Calculated properties

I1 stacking fault on (0 0 0 1) with displacement vector 1/6[2 0 -2 3] in hcp Ru
functional: PBEsol + Landauer transport
remark: the same calculation in r2SCAN missed its lab check
RA: 0.212 fΩ m²
mean electron reflectance: 26.1 %
Landauer conductance divided by cross-sectional area: 1.233 ×10¹⁵ S/m²

NH3 on OH/H-terminated GaN(10-10), one OH per top Ga and one H per top N, non-dissociative adsorption, θ = 1.01 nm⁻²
functional: r²SCAN+rVV10
deformation energy of the surface: 0.15 eV
E_def(adsorbate): 0.00 eV
interaction energy of the deformed adsorbate and surface: -0.69 eV
E_ads,nl (nonlocal dispersion part of the adsorption energy): -0.11 eV
zero-point vibrational energy difference upon adsorption: 0.08 eV
maximum adsorbate vibrational wavenumber (harmonic approximation): 3575 1/cm

hydroxylated monoclinic HfO2(-111), with 2.3 terminal OH and 2.3 bridging OH per nm², reaction (O)2Hf(NEtMe)2* + H2O → (O)2Hf(NEtMe)(OH)* + HNEtMe (co-reactant's ligand exchange; following O-H* + Hf(NEtMe)4 → O-Hf(NEtMe)3* + HNEtMe and then O-H* + O-Hf(NEtMe)3* → (O)2Hf(NEtMe)2* + HNEtMe; the grafted Hf is bonded to three O of the surface), 1.31 nm² cell
functional: r²SCAN+rVV10
difference in zero-point energy between the transition state and the adsorbed state: -0.11 eV
difference in zero-point energy between the transition state and the separated reactants: -0.02 eV
zero-point energy correction to the adsorption energy before reaction: 0.10 eV
zero-point correction to ΔE_rxn, from the separated reactants to the separated products: 0.11 eV

beta-Ga2O3 [C2/m], Ge on Ga's site next to interstitial H, charge 0, at a 4-fold site of Ga, C1 symmetry, atom: the defect's H, with 1 Ge and 1 Ga as neighbours
functional: r²SCAN
maximum eigenvalue of the atom's 3×3 on-site Hessian block (all other atoms frozen): 14.7 eV/Å²
intermediate principal value of the onsite force-constant tensor Φii (all other atoms clamped): 6.80 eV/Å²
self-force constant along the softest principal axis with the rest of the lattice frozen: 4.37 eV/Å²
ΔZPE (H − D, harmonic approximation): 79 meV

rhombohedral Sb2Te3 [R-3m], I on Te's site, on the 6c site with 3 Sb neighbours at a mean 3.00 Å, with the pure elements as reservoirs
functional: HSE06
remark: an unsure finite-size correction; not checked against measurements
ΔHf (EF = E_VBM + Eg/2): 0.08 eV
q minimizing the formation energy E_f(q) at EF = Eg/2 above the VBM: 1 e
formation energy (charge +1, Fermi level at VBM): -0.13 eV

free-standing ZrO2 slab (parent phase: non-polar orthorhombic Pbcn, orientation: (110), cation layers: 4), Miller indices referred to a 5.0 × 5.6 × 5.2 Å cell, 3 H2O adsorbed per 39 Å² surface cell on each side
functional: r²SCAN+rVV10
remark: the same calculation in HSE06 missed its lab check; the Pbcn crystal isn't quite a minimum; it may have no barrier to the lower form; some molecules are loosely bound and turn easily; sensitive to the arrangement of H; only metastable; the k-mesh can miss a band edge
bulk-referenced ionization potential (average of the two surfaces): 7.33 eV

bare Al(111), reaction MoOCl4 → MoOCl3* + Cl* (dissociative adsorption), 1.10 nm² cell
functional: RPBE//r²SCAN+rVV10
remark: not checked against measurements
reaction energy relative to the separated reactants: -1.75 eV

gaseous BHF2, name: difluoroborane
functional: ωB97X-D3(BJ)
d(B–H): 1.191 angstrom
center-to-ligand B-F separation: 1.321 angstrom
angle F-B-F: 118 deg
F-B-H bond angle: 121 deg

aqueous conversion of [Hf(C2H4NO2)(OH)4]⁻ (distorted octahedral, singlet, ligand bound by 1 amine N and 1 carboxyl O) to [Hf(C2H4NO2)(OH)4(H2O)]⁻ (octahedral, singlet, ligand bound by 1 carboxyl O), balanced by liquid water; ligand, in any protonation state: glycinate
functional: ωB97M-V/SMD//B3LYP-D4 with no outer waters
remark: not checked against measurements
standard free energy change ΔG° at 25 °C: 26.6 kJ/mol

RhAl (rhodium aluminide) [Pm-3m, #221], freestanding 0.77 nm thick membrane with (111) surface orientation, made, 9 atomic planes, top and bottom surfaces terminated by aluminum
functional: RPBE on rescaled r²SCAN geometries
remark: this method missed its lab check on elements' work functions
WF: 4.42 eV

clean Mo(110), tricarbonyl(cycloheptatriene)molybdenum adsorbed on a full inhibitor layer of pyridine (bound by pyridine → C5H4N* + ½ H2; 4.6 per nm²), A = 1.54 nm² per cell
functional: r²SCAN+rVV10
d_min(O_molecule–H_inhibitor): 2.48 angstrom
vertical distance of the precursor's Mo above the undisturbed layer's highest heavy atom: 3.6 angstrom
net QTAIM (Bader) charge of the adsorbed species: -0.13 e

amorphous InGaZnO4 (cooled at 3 K/ps), In atom (bonded to 6 O; 2.97 Å from the defect) at interstitial H (charge +1; as a hydroxyl; nearest metals Zn at 2.4 Å, Zn at 2.4 Å, In at 2.5 Å, Ga at 2.6 Å and Ga at 2.9 Å)
functional: LAK on r²SCAN geometries
remark: such values missed their lab check, which had only other elements; a learned potential made the glass; includes a lasting rearrangement of the glass
¹¹⁵In quadrupolar coupling constant C_Q: -133 MHz

Nb-substituted In2O3 (Ia-3, 3.12% of In atoms replaced, dopant density 9.5×10²⁰ cm⁻³), periodically repeated neutral dopants, site with 6 O neighbors and point symmetry 2, r2SCAN lattice constants of the pristine host, no SOC
functional: LAK on r²SCAN geometries
remark: the same calculation in HSE06 missed its lab check; another form is close in energy, and other methods may prefer it
calculated Eg(charged) − Eg(neutral) for the undoped host with as many extra electrons in jellium: -0.015 eV
upward shift of the absorption onset energy (pristine host, same electron density, uniform neutralising background): 1.671 eV
optical effective mass m*_opt of the dopant-free host with as many extra electrons and a uniform neutralizing background: 0.462 m0
Drude plasma frequency of the pristine host with the same electron concentration and a uniform compensating background: 2.39 eV

wurtzite AlN with a La cation site fraction of 8.33% and every dopant column along c fully occupied, σ = 0, Al44La4N48 supercell
functional: LDA
remark: the same calculation in r2SCAN+rVV10 missed its lab check
ion-clamped dielectric constant perpendicular to c: 5.02
electronic dielectric constant along [0001]: 5.09

Si-O bond breaking by H2O in the water-solvated Si(OH)3-OSi(OH)3 cluster model of SiO2, associative mechanism, in pure water, 3 extra water molecules treated explicitly
functional: r²SCAN-D4/SMD//B3LYP-D4
remark: this method missed its lab check; the change with temperature is unreliable
base-10 logarithm of the per-bond Eyring rate (s⁻¹) in neat water at 80 °C: 1.4
base-10 logarithm of the per-bond Eyring rate (s⁻¹) in neat water at 160 °C: 1.6

4H-silicon carbide [P6_3mc, #186], C vacancy neighboring an O substitutional on C, 4H polytype, charge 0, on the C site with 4 Si at 1.89 Å and the C site with 4 Si at 1.88 to 1.90 Å, atom: O with 3 Si at 1.84 to 1.85 Å, part of the defect
functional: HSE06 ΔSCF on r²SCAN geometries
remark: such values missed their lab check
O 1s binding energy minus that of oxygen substituting for carbon in charge state +2: -1.13 eV

t-Hf0.5Zr0.5O2:Pb (P42/nmc) with 3.12% Pb on the cation sublattice and 1.56% charge-compensating V_O on the O sublattice, cell and ions relaxed to zero stress, single Zr16Hf15PbO63 SQS cell
functional: HSE06
remark: not checked against measurements; the tetragonal cell is distorted, and is tetragonal only on average
calculated band gap (counting any defect levels): 4.59 eV

an extra Mg atom in silicon-rich hydrogenated amorphous silicon nitride (SiN:H) with 13% H, charge +1, Fermi level at mid-gap, mean over cells' lowest sites
functional: DD-PBE0 on r²SCAN geometries
remark: not checked against measurements; the glass is a bond-switching model; charge or spin leaves the guest in some cells; the glass settled further in some cells; the guest binds to a flaw of the glass in some cells
solution energy relative to a free Mg atom: -0.34 eV

Y3InC [Pm-3m], r2SCAN structure
functional: r²SCAN+SOC + Boltzmann transport with a constant relaxation time
remark: the same calculation in r2SCAN missed its lab check on Hall coefficients for a constant mean free path; its Fermi surface is small, so slight doping could change this greatly
initial slope dρ_H/dB of the ordinary Hall resistivity at 295 K (negative if electron-like): -307 ×10⁻¹⁰ m³/C

the gas-phase dissociative electron attachment e⁻ + CoOCl → CoO + Cl⁻
functional: ωB97M-V//ωB97X-D3(BJ)
remark: not checked against measurements
0 K thermochemical limit for the reaction: 0.37 eV

wurtzite Al0.75Sc0.25N containing 8.33 at.% yttrium relative to total cations, (0001) film, equibiaxial strain -1%, one SQS realization, cell contents Al32Sc12Y4N48
functional: r²SCAN+rVV10
remark: this method missed its lab check
kt2 (electromechanical coupling): 14.1 %

Cu2O (cuprous oxide) [Pn-3m, #224], Er substitutional on Cu, Δμi = 0 for all elements, relative to the elemental phases
functional: r²SCAN with HSE06 band edges
remark: not converged with the cell's size; the guest's 4f shell is frozen; not checked against measurements
ΔHf (EF = E_VBM + Eg/2): -3.17 eV
q minimizing the formation energy E_f(q) at EF = Eg/2 above the VBM: 2 e

polar orthorhombic (Pca21) ZrO2 with Be on 3.12% of the cation sites and compensating vacancies on 1.56% of the O sites, (001) film, equibiaxial strain -2%, one SQS realization, cell contents Zr31BeO63
functional: r²SCAN+rVV10
effective coordination number of beryllium: 3.0
average bond distance of Be to its bonded neighbors: 1.561 angstrom
effective coordination number of zirconium: 6.7
average bond distance of Zr to its bonded neighbors: 2.127 angstrom
effective coordination number of oxygen: 3.3
average bond distance of O to its bonded neighbors: 2.100 angstrom

TiSi2 (titanium disilicide) [Fddd, #70], migration of the S interstitial, fastest-direction component, along [001] indexed with a as the short axis and c as the long axis, host Si pushed off its site and replaced by S in the equilibrium geometry
functional: r²SCAN + harmonic transition-state theory
remark: not checked against measurements; most of the impurity would be trapped at vacancies, so a measured diffusivity would be lower
base-10 logarithm of the diffusivity D (m²/s) at 100 °C: -23.5
base-10 logarithm of the diffusivity D (m²/s) at 400 °C: -15.8
base-10 logarithm of the diffusivity D (m²/s) at 800 °C: -12.3
apparent activation energy of the diffusion coefficient at 400 °C: 1.27 eV
log10 D0 (D0 in m²/s, T = 400 °C): -6.3